Calculations on Ir2Ni4Ga2C [P4/mmm] with r²SCAN yield an enthalpy of formation of -0.2 eV/atom.
With PBEsol, we obtain for LiBGeO4 [I-4] (-0.5% biaxial strain in the (110) plane) a lowest ω_opt(Γ) (< 0 if imaginary) of 230.2 cm⁻¹, an average electronic part of the relative permittivity of 3.057 and an orientationally averaged refractive index in the long-wavelength limit of 1.748. Experiment gives unstrained LiBGeO4 (I-4) a refractive index of 1.6857 (at 589 nm, middle principal value).